Calculations on a rhombohedral NiGeO3(10-14) slab (R-3) (O-terminated, with 2 O beneath, from the bulk band edges) with r²SCAN+U yield a conduction band minimum below the vacuum level of 4.02 eV.